Computed values

## ZnAl2TaS6 (No. 14)
r²SCAN+rVV10 results
formation enthalpy: -1.16 eV per atom

## Ag2TiNbS4 (No. 194)
r²SCAN+rVV10 results
formation enthalpy: -0.98 eV per atom

## TiFe2GaC2 (No. 194)
DFT-r2SCAN results
formation enthalpy: -0.23 eV per atom

## ZnMn4O5 (No. 87)
r²SCAN+U results
formation enthalpy: -1.89 eV per atom

## Lu4FeSbO10 (Pm)
r²SCAN+U results
formation enthalpy: -3.12 eV per atom

## Ga2SiO5 (No. 2)
DFT-r2SCAN results
formation enthalpy: -2.41 eV per atom

## Hg5GaP2O (No. 29)
r²SCAN+rVV10 results
formation enthalpy: -0.36 eV per atom

## Sc2RhIr11Sn2B2 (No. 99)
DFT-r2SCAN results
formation enthalpy: -0.52 eV per atom

## Al2SiN3 (No. 31)
DFT-r2SCAN results
formation enthalpy: -1.34 eV per atom

## WOI2 (C2/m)
r²SCAN+rVV10 results
formation enthalpy: -0.78 eV per atom

## ordered Zr0.5Ti0.5O2 (No. 15)
DFT-r2SCAN results
formation enthalpy: -3.54 eV per atom
experimental value: ZrTiO4 (Pbcn): formation enthalpy -2024.1 kJ/mol (298 K)

## BiTa7O19 (No. 188)
r²SCANh results
formation enthalpy: -2.96 eV per atom

## MnWO3(SeO4) (P21/c)
HSE06+D3 results
formation enthalpy: -1.53 eV per atom

## Hf2TiO6 (No. 15), non-spin-polarized
DFT-r2SCAN results
formation enthalpy: -3.62 eV per atom

## Mn2GaN (No. 194)
DFT-r2SCAN results
formation enthalpy: -0.42 eV per atom

## Bi2Fe2O5 (No. 64)
r²SCAN+U+rVV10 results
formation enthalpy: -1.39 eV per atom

## Be3Al2C3 (R3m)
DFT-r2SCAN results
formation enthalpy: -0.15 eV per atom

## CsNa2YBi2 (No. 1)
DFT-r2SCAN results
formation enthalpy: -0.70 eV per atom

## Th3BiSb3 (No. 161)
r²SCAN+rVV10 results
formation enthalpy: -1.04 eV per atom

## Pd8Ag9Ga15 (C2/m), no spin
DFT-r2SCAN results
formation enthalpy: -0.32 eV per atom

## TiIn2Ge (No. 59)
DFT-r2SCAN results
formation enthalpy: -0.28 eV per atom

## SrLa5Ni2N6 (P4mm)
DFT-r2SCAN results
formation enthalpy: -1.22 eV per atom

## Re4OsC (P-6m2)
DFT-r2SCAN results
formation enthalpy: -0.05 eV per atom

## copper gallium sulfide (No. 140)
DFT-r2SCAN results
formation enthalpy: -0.46 eV per atom